First-principles data

SnGe6Si (space group Pm), Sb substituting for Sn, 1 in 4 / GFN1-xTB (tight binding) / calculated gap between filled and empty levels: 0.000 eV
Fr3TeSe (space group P3), Sb substituting for Se, 1 in 6 / HSE / calculated gap between filled and empty levels: 0.851 eV / net spin moment of the cell: 1 μB / largest spin moment on one atom: 0.435 μB
VCl3 (vanadium(III) chloride) (space group P-31m, trigonal) / HSE06+D3(BJ) / calculated gap between filled and empty levels: 2.523 eV / largest spin moment on one atom: 1.834 μB
KBaVF6 (space group P3m1) / PBE0 / calculated gap between filled and empty levels: 4.450 eV / largest spin moment on one atom: 1.647 μB